rVV10+SOC gives a Zn-on-Au substitution in Mg2RhAu (space group P4/mmm, #123) (1-in-8 replacement) an average DOS within approximately ±0.4 eV of the Fermi level of 0.334 states/eV per atom.
HSEsol gives Zr4VIrGa2 (space group I4/mmm, #139) an average DOS within approximately ±0.4 eV of the Fermi level of 0.474 states/eV per atom.